First-principles data

wolframite-type FeWO$_{4}$ (structure optimized with r2SCAN+U) was studied in r2SCAN+U with independent particles and HSE06's gap, where absorption reaches 1 per μm, where its calculated optical energy gap equals 2.45 eV.

BiTaO$_{4}$ (Pnna) (r2SCAN-optimized structure) was studied in G0W0 and the Bethe-Salpeter equation, for the lowest exciton, which may be dark or indirect, where its calculated optical energy gap equals 4.29 eV. In the lab, BiTaO4 (phase not stated) shows a band gap of 2.7 eV.

Within G0W0 and the Bethe-Salpeter equation, for the lowest exciton, which may be dark or indirect, LaRhO$_{3}$ (Pnma) (r2SCAN-optimized structure) is found to have a calculated optical energy gap of 1.45 eV. In experiments on LaRhO3 (Pnma), the band gap is 1.35 eV.

Within r2SCAN with independent particles and HSE06's gap, where absorption reaches 1 per μm, Li4GeS4 (Pnma) (on the r2SCAN structure) (remark: by direct transitions alone, 0.29 eV above the indirect gap) is found to have a calculated optical energy gap of 3.93 eV. Experimentally, Li4GeS4 (Pnma) has a band gap of 4.13 eV (orthorhombic).